First-principles data

DFT (r2SCAN) predicts that magnesium chromium vanadium sulfide (MgCr2V2S8) [No. 44] (element: S) has a mean S 2p3/2 core-level shift due to screening of 0.16 eV.